Calculated properties

Formula & Method & Result \\
\hline
⅓ Br + ⅓ H + ⅓ OLi on the Si face of 3C-SiC(111) at −2.3% strain & our DFT code (r2SCAN) & ionisation potential 4.41 eV \\
Cl on the Si face of 3C-SiC(111) & our DFT code (r2SCAN) & ionisation potential 6.89 eV; electron affinity 5.18 eV \\
Si(111) with mixed Br/Cl/NC termination (1/3 ML each) under +2% strain & HSE06 hybrid DFT & ionisation potential 6.89 eV; electron affinity 5.90 eV \\
(111) carbon face of cubic SiC strained by −0.5% with two-thirds of its sites occupied by hydrogen and the rest by nitrogen & our DFT code (r2SCAN) & ionisation potential 4.68 eV; electron affinity 3.00 eV \\
⅔ CN + ⅓ I on the Si face of 3C-SiC(111) & our DFT code (r2SCAN) & ionisation potential 8.79 eV; electron affinity 7.07 eV \\
Si(111) with mixed H/I/OH termination (1/3 ML each) under −2% strain & our DFT code (r2SCAN) & ionisation potential 4.94 eV; electron affinity 4.40 eV \\
2:1 mixed CH3/SiH3 monolayer on +0.5% strained Ge(111) & our DFT code (r2SCAN) & ionisation potential 3.96 eV \\
Cl on Si(111) & VASP (HSE06) & ionisation potential 6.12 eV; electron affinity 4.95 eV \\
(111)-oriented silicon with a mixed monolayer (⅓ I, ⅔ CH3) under an applied strain of +1.5% & VASP (HSE06) & ionisation potential 4.87 eV; electron affinity 3.81 eV \\
C-face 3C-SiC(111) terminated with 2/3 H and 1/3 Cl & HSE06 hybrid DFT & ionisation potential 6.16 eV; electron affinity 3.94 eV \\